PBE gives HfZrC2 (R-3m) (-2% biaxial strain in the (0001) plane) a lowest optical phonon at the zone centre (negative if imaginary) of 164.2 cm⁻¹. MACE-MPA-0 (machine-learned potential) gives L12 ZrIr3 (Pm-3m) (+0.5% biaxial strain in the (001) plane) a lowest optical phonon at the zone centre (negative if imaginary) of 97.53 cm⁻¹.